Computed values

1. KIn2WF8 (C2/m, No. 12): r2SCAN+U distance to the next valence band of its spin 1.05 eV
2. Sr3YCr2O8 (P1, No. 1): r2SCAN+U distance to the next valence band of its spin 0.17 eV
3. SrCo2(PO4)2 (P-1, No. 2): r2SCAN+U distance to the next valence band of its spin 0.05 eV, distance to the valence top of the other spin 0.20 eV
4. Ba4PaRu3O12 (Cm, No. 8): DFT (r2SCAN) distance to the next valence band of its spin 0.00 eV
5. KAg2FeV2O8 (P-3, No. 147): r2SCAN+U distance to the next valence band of its spin 0.01 eV
6. CsK2PuO5 (Immm, No. 71): DFT (r2SCAN) distance to the next valence band of its spin 0.00 eV
7. Ba2BeUS5 (Cmc2_1, No. 36): r2SCAN+rVV10 distance to the next valence band of its spin 0.00 eV
8. MnSbO4 (Cmmm): r2SCAN+U+rVV10 distance to the next valence band of its spin 0.55 eV
9. LiFePtO4 (Imma): r2SCAN+U distance to the next valence band of its spin 0.32 eV
10. RbW2MoO8 (P-3m1): r2SCAN+U distance to the next valence band of its spin 0.12 eV
11. ZnNiTiO4 (P4_122, No. 91): r2SCAN+U distance to the next valence band of its spin 0.00 eV
12. NaPdSnO4 (Imma): DFT (r2SCAN) distance to the next valence band of its spin 0.07 eV
13. C16H20MnN10O4S2 (P-1, No. 2): r2SCAN+rVV10 distance to the next valence band of its spin 0.30 eV, distance to the valence top of the other spin 1.18 eV
14. KNpSnCl6 (P-31c): r2SCAN+rVV10 distance to the next valence band of its spin 0.00 eV, distance to the valence top of the other spin 1.57 eV
15. Ba2Mn3(SeO3)6 (P21/c): r2SCAN+U distance to the next valence band of its spin 0.00 eV
16. Cs2Er2PuS6 (C2/m, No. 12): r2SCAN+rVV10 distance to the next valence band of its spin 0.27 eV
17. NiCr2Se4 (C2/m, No. 12): DFT (r2SCAN) distance to the next valence band of its spin 0.03 eV
18. SrPb2NpO6 (R3, No. 146): DFT (r2SCAN) distance to the next valence band of its spin 0.29 eV, distance to the valence top of the other spin 0.36 eV
19. Y2AmF8 (C2/m, No. 12): DFT (r2SCAN) distance to the next valence band of its spin 0.00 eV
20. KYCuBr6 (C2, No. 5): r2SCAN+rVV10 distance to the next valence band of its spin 0.03 eV
21. CoAl2Cl8 (C2/c, No. 15): r2SCAN+U+rVV10 distance to the next valence band of its spin 0.01 eV
22. C8H9BCuF6N4 (P4/nbm, No. 125): r2SCAN+rVV10 distance to the next valence band of its spin 0.35 eV
23. TlMn2Cl5 (Cmcm, No. 63): r2SCAN+U+rVV10 distance to the next valence band of its spin 0.00 eV
24. FrCmSe2 (R-3m, No. 166): r2SCAN+rVV10 distance to the next valence band of its spin 0.01 eV